Task: estimate the r2SCAN meta-GGA result for the (104) SmFe₂Ge₂ surface (I4/mmm).
Answer: specific surface energy 1.4 J/m2